tetragonal Sr2Zn [I4/mmm] by r²SCAN → 4d-projected local density of states at the Fermi level per eV per strontium atom 0.54, 3d-projected local density of states at the Fermi level per eV per zinc atom 0.004
monoclinic SrCa3Au [P21/m] by r²SCAN → gold electric field gradient (Vzz) -15.5 ×10²¹ V/m², gold electric field gradient (EFG) asymmetry parameter 0.12
orthorhombic Ag3Au2Zn3 [Pmmm] by r²SCAN → gold electric field gradient (Vzz) -6.50 ×10²¹ V/m², gold electric field gradient (EFG) asymmetry parameter 0.84, unsigned quadrupole coupling constant (QCC) of Au 85.9 MHz, highest Au NQR frequency 47.8 MHz
rhombohedral NiPt3Al4 [R3] by r²SCAN → platinum electric field gradient (Vzz) -1.48 ×10²¹ V/m², platinum electric field gradient (EFG) asymmetry parameter 0.35
SrF2(111) (fluorite structure) with a Pb(111) overlayer by r²SCAN+rVV10 → interfacial distance 2.95 Å
orthorhombic ScTi2N2 [Immm], neutral Va_{Sc} center, scandium chemical potential at its upper limit by r²SCAN (remark: ends as Ti on Sc's site, 4.3 Å from a vacancy of Ti) → net magnetic moment change Δμ 0.0 μB
orthorhombic MgCrO4 [Cmcm], Cr_{Mg} center, chemical potentials set by the host's decomposition products by r²SCAN with HSE06 band edges → formation energy for EF in the middle of the band gap 0.36 eV
monoclinic DyVO3 [P21/c] by HSE06 (remark: 4f levels left out) → calculated Eg^dir 2.79 eV
rhombohedral Y3ScO6 [R-3], O_{i} center, in the growth limit that most favours this defect by r²SCAN with HSE06 band edges → E_f(q = +2, EF = E_VBM) 0.97 eV, E_f(q = +1, EF = E_VBM) 0.95 eV
tetragonal CoPd [P4/mmm] by r²SCAN + SOC → anisotropy constant K 1.18 MJ/m³, magnetocrystalline anisotropy energy 0.19 meV per magnetic atom, magnetic anisotropy field HK 2.8 T, κ (magnetic hardness) 1.14, upper limit of the energy product 228 kJ/m³
CsGdTe4 [P4/nbm] by r²SCAN + SOC → anisotropy constant K 0.18 MJ/m³, magnetocrystalline anisotropy energy 0.25 meV per magnetic atom
orthorhombic Ba2AuTeSe5 [Cmc21], 197Au Mössbauer parameters by r²SCAN+rVV10 → Au quadrupole splitting 2.67 mm/s, gold electric field gradient (Vzz) 24.1 ×10²¹ V/m², gold electric field gradient (EFG) asymmetry parameter 0.52
ScFeP [Pnma] by r²SCAN + SOC → anisotropy constant K 0.20 MJ/m³, magnetocrystalline anisotropy energy 0.055 meV per magnetic atom, magnetic anisotropy field HK 0.94 T, κ (magnetic hardness) 0.93, upper limit of the energy product 58 kJ/m³
orthorhombic La3Al2Ge3 [Cmcm] by r²SCAN → DOS at EF 0.40 per eV per atom, γ_band 7.52 mJ/(mol K²)
Er2Au2Sn [P42/mnm], 197Au Mössbauer spectrum by r²SCAN → Au quadrupole splitting -1.06 mm/s, gold electric field gradient (Vzz) -9.17 ×10²¹ V/m², gold electric field gradient (EFG) asymmetry parameter 0.74
rhombohedral ordered Mg0.5Hg0.5Se0.5S0.5 [R3m] by r²SCAN+rVV10 → mercury electric field gradient (Vzz) -3.11 ×10²¹ V/m², mercury electric field gradient (EFG) asymmetry parameter 0.00
triclinic Y4Hf3O12 [P-1], valence-band holes by r²SCAN + SOC (remark: The holes are so heavy that they may hop rather than move in bands, which the calculation assumes) → maximum power factor per unit relaxation time (PF/τ) at 300 K 7.1 ×10¹⁰ W/(m K² s), maximum power factor per unit relaxation time (PF/τ) at 600 K 8.7 ×10¹⁰ W/(m K² s)
Sr2MnWO6 [C2/m] by r²SCAN + SOC → Mn orbital magnetic moment (spin quantization axis along [1 0.25 0.30]) 0.008 μB, Mn orbital magnetic moment (spin quantization axis along [0.26 0.06 1]) 0.008 μB
C6H18FeHgN4S5Sb2 [P-1] by r²SCAN+rVV10 → mercury electric field gradient (Vzz) 30.5 ×10²¹ V/m², mercury electric field gradient (EFG) asymmetry parameter 0.48, unsigned quadrupole coupling constant (QCC) of Hg 285 MHz, highest Hg NQR frequency 148 MHz
orthorhombic VRuIr [Cmcm] by r²SCAN → iridium electric field gradient (Vzz) 7.32 ×10²¹ V/m², iridium electric field gradient (EFG) asymmetry parameter 0.42, unsigned quadrupole coupling constant (QCC) of Ir 144 MHz, highest Ir NQR frequency 74.3 MHz
rhombohedral BiAuIn4Se8 [R3m], 197Au Mössbauer parameters by r²SCAN+rVV10 → Au quadrupole splitting -0.84 mm/s, gold electric field gradient (Vzz) -7.91 ×10²¹ V/m², gold electric field gradient (EFG) asymmetry parameter 0.00
tetragonal NbAs(001)/orthorhombic NiSi(001) interface by r²SCAN+rVV10 (remark: the work of separation and contact potential missed their lab checks) → work of separation 2.31 J m-2, contact potential difference V_CPD -0.16 eV
orthorhombic Y3Au4Ge4 [Immm] by r²SCAN → gold electric field gradient (Vzz) -8.77 ×10²¹ V/m², gold electric field gradient (EFG) asymmetry parameter 0.87, unsigned quadrupole coupling constant (QCC) of Au 116 MHz, highest Au NQR frequency 64.9 MHz
tetragonal La8AuGe5 [I-4], 197Au Mössbauer parameters by r²SCAN → Au quadrupole splitting -4.10 mm/s, gold electric field gradient (Vzz) -38.7 ×10²¹ V/m², gold electric field gradient (EFG) asymmetry parameter 0.00